DFT results

Calculations on the reaction Ru(EtCp)2* → Ru(EtCp)* + (EtCp)* on Ru(0001) precovered with 0.6 (EtCp) per nm² (1.59 nm² cell) with optB88-vdW//rev-vdW-DF2 (remark: the same calculation in rev-vdW-DF2 missed its lab check on clean surfaces' barriers; DFT didn't follow the whole path) yield a barrier height from the adsorbed reactant to the transition state of 1.41 eV.
With HSE06 on r²SCAN geometries, we obtain for an In atom (neighbours O at 2.07, 2.10, 2.11, 2.21 and 2.41 Å; nearest metal Zn at 3.01 Å; 2.28 Å from the defect) at an O vacancy (charge +1; the missing O was bonded to 4 In; nearest metals In at 1.9 Å, In at 2.2 Å, In at 2.3 Å, In at 2.4 Å and Ga at 3.4 Å) in amorphous In-Ga-Zn-O (In:Ga:Zn = 3:1:2) (remark: a learned potential made the glass; it may ionize in a larger cell) a s-projected atomic spin population (PAW sphere) of 0.005 electrons, a p-orbital spin population in the atom's PAW sphere of 0.002 electrons and a l = 2 spin population in the atom's PAW augmentation sphere of 0.003 electrons.
Calculations on one Sn atom on free-standing monolayer h-BN with a four-atom hole (one N and its three neighbours) (where it lands) with r²SCAN+rVV10 yield a Bader charge of Sn of 1.68 e, a μ_Sn (Hirshfeld) of 0.01 Bohr magnetons, a total spin moment M_tot of 0 Bohr magnetons and a distance of closest approach between Sn and N atoms of 2.05 angstrom.
Calculations on an F atom (in C4F6; bonded to C; F-C 1.36 Å; one of 4 alike) of reacted hexafluorobutadiene (inserted into a surface Si-O bond) on dried amorphous SiO2 substrate with exposed, strained silicon sites and 1.4 × 10¹⁴ free OH groups per cm² (coverage 0.69 per nm²) with HSE06 ΔSCF on r²SCAN+rVV10 geometries (remark: its lab check passed, but had no case like this; one small patch, and a learned potential made the glass; the surface is metastable, as it has a lower form; other products may be lower) yield a F 1s core-level binding energy (CLBE, from the surface's pre-adsorption vacuum level, aligned to one measured peak) of 693.19 eV.